rhombohedral RhOsSr₂O₆ in R3̄ by DFT (r2SCAN) → heat of formation -1.99 eV/atom
tetragonal MgFeHf₂ in P4/mmm by DFT-LDA → heat of formation -0.08 eV/atom
rhombohedral Mo₃Nb₂ in R3̄m by RPA@r2SCAN → heat of formation -0.13 eV/atom
Cd2BiCl in R3m by TPSS (remark: doubtful: it includes the strain energy of another functional's geometry) → heat of formation -0.17 eV/atom
trigonal ordered In₀.₅Al₀.₅N in P3̄m1 by PET-OMat-S (machine-learned potential) → heat of formation -0.43 eV/atom
rhombohedral B₅P₂BiSb₂ in R3m by DFT (PBEsol) → heat of formation 0.32 eV/atom
WTaMoRu5 in Cm by DFT (r2SCAN) → heat of formation -0.08 eV/atom
trigonal PbB₂O₃F₂ in P31m by r2SCAN+rVV10 → heat of formation -2.66 eV/atom
CoSbTe in Pmn21 by OFR2 (remark: doubtful: it includes the strain energy of another functional's geometry) → heat of formation -0.28 eV/atom
rhombohedral Mo₂Ti₃C₂N₃ in R3m by AM05 (remark: doubtful: it includes the strain energy of another functional's geometry) → heat of formation -0.92 eV/atom
orthorhombic In₃B₃N₄As₂ in Amm2 by r2SCAN+D3(BJ) → heat of formation 0.00 eV/atom
rhombohedral In₇NP₆ in R3m by optB88-vdW (remark: doubtful: it includes the strain energy of another functional's geometry) → heat of formation -0.13 eV/atom
orthorhombic ordered PbSe₀.₅Te₀.₅ in Pmn2₁ by MACE-MPA-0 (machine-learned potential) (remark: doubtful: it includes the strain energy of another functional's geometry) → heat of formation -0.48 eV/atom
hexagonal NiCo₅Ru₄ in P6̄m2 by MS-B86bl (remark: doubtful: it includes the strain energy of another functional's geometry) → heat of formation 0.12 eV/atom
monoclinic SnZrHf₂S₈ in P2/m by MS1 (remark: doubtful: it includes the strain energy of another functional's geometry) → heat of formation -1.28 eV/atom
monoclinic Hf₃Si₃N₈ in C2 by hybrid DFT (HSE06) → heat of formation -1.33 eV/atom
tetragonal PtNb₇ in I4/mmm by DFT (PBEsol) → heat of formation -0.20 eV/atom
tetragonal Ag₂YMg in P4/mmm by DFT (PBEsol) → heat of formation -0.28 eV/atom
rhombohedral Sn₂HgCa₄ in R3̄m by DFT-LDA → heat of formation -0.74 eV/atom
orthorhombic InIr₂B in Cmcm by RPA@r2SCAN → heat of formation -0.20 eV/atom
trigonal V₃SnS₅Te₃ in P3m1 by MACE-MPA-0 (machine-learned potential) (remark: doubtful: it includes the strain energy of another functional's geometry) → heat of formation -0.47 eV/atom
LiNbIrAl in P4222 by optPBE-vdW → heat of formation -0.34 eV/atom
hexagonal Sc₄GaC₂Pb in P6̄m2 by LAK (remark: doubtful: it includes the strain energy of another functional's geometry) → heat of formation -0.62 eV/atom
orthorhombic ZrLu₃As₄ in Cmmm by DFT (r2SCAN) → heat of formation -1.61 eV/atom
tetragonal In₅BP₂As₄ in P4mm by MACE-MPA-0 (machine-learned potential) → heat of formation 0.17 eV/atom
tetragonal ordered CdSnS₀.₅Te₁.₅ in P4mm by DFT-LDA (remark: doubtful: it includes the strain energy of another functional's geometry) → heat of formation -0.26 eV/atom
monoclinic MgSrSCl₂ in P2/m by hybrid DFT (HSE06) (remark: doubtful: it includes the strain energy of another functional's geometry) → heat of formation -2.07 eV/atom
tetragonal Rb₂SCl₄Br₂ in I4/mmm by PET-OMat-S (machine-learned potential) → heat of formation -1.10 eV/atom
cubic Sc₃GeN in Pm3̄m by r2SCAN+SOC → heat of formation -1.31 eV/atom
VRe in Pm-3m by RPA@r2SCAN → heat of formation -0.38 eV/atom
cubic ZnCu₄Hf in F4̄3m by OFR2 → heat of formation -0.17 eV/atom
CuZn5 in Cmmm by MACE-MPA-0 (machine-learned potential) → heat of formation -0.03 eV/atom